Crystal; Symmetry; System; Theory; Remark; Result
Mo1 Se3 Te5 W3; Pm; +1.6% uniaxial strain along [010], other dimensions held; PBE+D3(BJ); -; "DOS within ~0.4 eV of E_F 0.292 states/eV per atom; ΔE vs. the undeformed cell 2.335 meV/atom; axial stress under uniaxial loading (tensile positive) 2.214 GPa"
Li1 P1 Zn1; F4̄3m; +2% biaxial strain in the (001) plane; PBEsol; -; "lowest optical-branch frequency at the BZ center (negative for an imaginary mode) 219.6 1/cm; average high-frequency dielectric constant 10.19; static refractive index n(0) averaged over directions 3.192"
K6 Te4 Zn1; P6₃mc; -2% biaxial strain in the (0001) plane; PBE; -; ε_⊥ (normal to the (0001) plane) 2.085 %
Nb1 O5 Ta1; Pm; -2.25% uniaxial strain along [100], other dimensions held; PBEsol; doubtful; effective mass of electrons 0.46 m₀